Simulation summary

Q: What does r²SCAN give for V2Mn3Si in Cmmm, no. 65?
A: The reflection dip wavelength λ_dip is 550 nm and the reflectivity at the dip is 49 %.

Q: What does r2SCAN+rVV10 give for SrAgPb2Cl8 in P2/m?
A: The reflection dip wavelength λ_dip is 480 nm and the reflectivity at the dip is 9 %.

Q: What does r²SCAN give for Y2Rh5SnSi2 in P4/mbm, no. 127?
A: The reflection dip wavelength λ_dip is 390 nm and the reflectivity at the dip is 37 %.

Q: What does r²SCAN give for CaTa6C3S6 in C2/m?
A: The reflection dip wavelength λ_dip is 670 nm and the reflectivity at the dip is 24 %.

Task: estimate the r²SCAN result for Ta6Rh5Pt in Immm.
Answer: reflection dip wavelength λ_dip 720 nm and reflectivity at the dip 51 %

Q: What does r²SCAN give for LiScMgPt in F-43m?
A: The reflection dip wavelength λ_dip is 680 nm and the reflectivity at the dip is 30 %.

Task: estimate the r²SCAN result for Ba2CaGa3Sn4 in P-4m2, no. 115.
Answer: reflection dip wavelength λ_dip 480 nm and reflectivity at the dip 52 %

Task: estimate the r2SCAN+rVV10 result for AcTl2O in P4/nmm, no. 129.
Answer: reflection dip wavelength λ_dip 460 nm and reflectivity at the dip 50 %

Q: What does r²SCAN give for ScPd2AgGa2 in P-3m1, no. 164?
A: The reflection dip wavelength λ_dip is 420 nm and the reflectivity at the dip is 40 %.

Q: What does r²SCAN give for BaAgAl2Sn in I4mm, no. 107?
A: The reflection dip wavelength λ_dip is 510 nm and the reflectivity at the dip is 52 %.

Task: estimate the r²SCAN result for Co3Pt in I4/mmm, no. 139.
Answer: reflection dip wavelength λ_dip 500 nm and reflectivity at the dip 58 %

Task: estimate the r2SCAN+rVV10 result for Sr2CaGaO in P4/mmm.
Answer: reflection dip wavelength λ_dip 440 nm and reflectivity at the dip 35 %

Task: estimate the r²SCAN result for CaY2 in P-3m1, no. 164.
Answer: reflection dip wavelength λ_dip 400 nm and reflectivity at the dip 40 %

Q: What does r²SCAN give for ordered Ba0.5Sr0.5CuGe in P-3m1, no. 164?
A: The reflection dip wavelength λ_dip is 400 nm and the reflectivity at the dip is 16 %.

Task: estimate the r²SCAN result for ErZnIn in P6_3/mmc, no. 194.
Answer: reflection dip wavelength λ_dip 520 nm and reflectivity at the dip 41 %

Q: What does r2SCAN+rVV10 give for Y5AsTe4 in I4/mmm, no. 139?
A: The reflection dip wavelength λ_dip is 530 nm and the reflectivity at the dip is 20 %.

Task: estimate the r²SCAN result for Mg4AlB10 in P6/mmm, no. 191.
Answer: reflection dip wavelength λ_dip 540 nm and reflectivity at the dip 40 %

Task: estimate the r²SCAN result for Sr2PtRhN2 in Pmmm.
Answer: reflection dip wavelength λ_dip 550 nm and reflectivity at the dip 31 %

Q: What does r²SCAN give for LaAu2InAl in P4/nmm, no. 129?
A: The reflection dip wavelength λ_dip is 450 nm and the reflectivity at the dip is 38 %.

Task: estimate the r²SCAN result for Mo5B3 in I4/mcm, no. 140.
Answer: reflection dip wavelength λ_dip 460 nm and reflectivity at the dip 46 %

Q: What does r²SCAN give for Zn2Ga3Al2 in Immm, no. 71?
A: The reflection dip wavelength λ_dip is 630 nm and the reflectivity at the dip is 81 %.

Q: What does r²SCAN give for 4H hexagonal perovskite BaRhO3?
A: The reflection dip wavelength λ_dip is 450 nm and the reflectivity at the dip is 18 %.

Task: estimate the r²SCAN result for Mg4Pt2AlGe in P-6m2, no. 187.
Answer: reflection dip wavelength λ_dip 720 nm and reflectivity at the dip 51 %

Task: estimate the r2SCAN+rVV10 result for Y2PdTe in R-3m, no. 166.
Answer: reflection dip wavelength λ_dip 590 nm and reflectivity at the dip 22 %